Calculated properties

We ran LDA on WAs2 (I4/mmm) and found that its density of states within about 0.2 eV of the Fermi energy is 0.625 states/eV per atom and its ⟨v_F⟩ is 5.646 10⁵ m/s. When NiMnP (#189) (-1.2% biaxial strain in the (0001) plane) is calculated with SevenNet-0 (machine-learned potential), the atomic volume is 11 Å^3/atom. When Cr3Hf2Si (#194) is calculated with PBE, the maximum local spin moment is 0.000 Bohr magnetons. When Ag3Zn3Ge2 (Pmm2) (+1.6% biaxial strain in the (001) plane) is calculated with r2SCAN, the density of states within about 0.2 eV of the Fermi energy is 0.324 states/eV per atom and the average in-plane stress (σ_xx + σ_yy)/2 (tensile > 0) is 0.966 GPa. We ran HSE06@PBE on rock-salt KCl and found that its calculated E_g is 6.3 eV. Experimentally, it has a band gap of 8.69 eV. We ran PBE on Ni5Co4Fe2Mn (#25) (+1.6% biaxial strain in the (001) plane, other dimensions held) and found that its avg. NN distance r_NN is 2.515 Å, its minimum first-shell distance around Ni is 2.505 Å and its first-shell Ni bond distance (max.) is 2.563 Å. When CsCl-type MgRh (Pm-3m) is calculated with r2SCAN, the ⟨v_F⟩ is 7.449 10⁵ m/s. When La3Ti2AlO9 (P-3m1) (+1.5% shear strain between [0001] and [11-20]) is calculated with PBE, the avg. NN distance r_NN is 2.080 Å, the minimum first-shell distance around Al is 1.885 Å and the first-shell Al bond distance (max.) is 1.912 Å. When GeHf2N4 (#6) is calculated with PBEsol, the calculated E_g^dir is 1.277 eV. When CuAu-ordered GaInSb2 (#115) is calculated with PBE, the atomic volume is 33 Å^3/atom. We ran PBEsol on Chevrel-phase SnMo6S8 (-0.8% uniaxial strain along [0001]) (remark: doubtful) and found that its density of states within about 0.4 eV of the Fermi energy is 0.476 states/eV per atom. When ZrCdAu6Se6 (#146) (+0.75% biaxial strain in the (0001) plane) is calculated with HSE06, the calculated E_g^dir is 1.394 eV. We ran GLLB-SC on Al2Ga2SbAs3 (#42) (at 1 GPa) and found that its calculated E_g^dir is 1.377 eV. When rock-salt HfN is calculated with rSCAN, the density of states within about 0.2 eV of the Fermi energy is 0.285 states/eV per atom and the ⟨v_F⟩ is 11.45 10⁵ m/s. We ran PBEsol on SnGeO4 (#65) (+2% biaxial strain in the (001) plane) and found that its first-shell Sn bond distance (max.) is 2.125 Å and its lattice strain perpendicular to the (001) planes is -1.277 %. When Zn2Cd2S3Se (#156) is calculated with MACE-MPA-0 (machine-learned potential), the C44 is 15.50 GPa, the Poisson's ratio (Voigt–Reuss–Hill average) is 0.338, the isotropic aggregate V_P is 4.217 km s⁻¹, the polycrystalline transverse sound velocity is 2.087 km s⁻¹ and the θ_D from the mean sound velocity is 241.4 K. We ran PBE on Ta2LiNaO6 (#146) (remark: doubtful) and found that its electron effective mass is 2.62 m_0. When Ti2LaNaO6 (#123) is calculated with SCAN, the calculated E_g^dir is 2.664 eV. We ran PET-MAD-S 1.6 (machine-learned potential) on AlGa2NAs2 (#119) and found that its isotropic shear modulus μ (Hill approximation) is 51.82 GPa, its E_Hill is 130.7 GPa, its C11 is 170.8 GPa, its C12 is 39.06 GPa, its C13 is 65.14 GPa and its C33 is 141.4 GPa. When AlInYN3 (#156) is calculated with AM05, the atomic volume is 12 Å^3/atom. When PtRuO4 (#65) (+1.5% uniaxial strain along [010], other dimensions held) is calculated with PBEsol, the density of states within about 0.2 eV of the Fermi energy is 0.627 states/eV per atom, the elastic strain energy is 3.154 meV per atom and the σ (uniaxial, tension positive) is 6.725 GPa. We ran PBEsol on Hf2SrPbO6 (#25) and found that its calculated E_g^dir is 3.282 eV. When GaIn2Se4 (#156) is calculated with vdW-DF-C09, the E_f is -0.5 eV per atom. We ran r2SCAN on Pb2Se2VO8Cl (#4) and found that its m_h* (harmonic average over directions) is 3.638 m_0.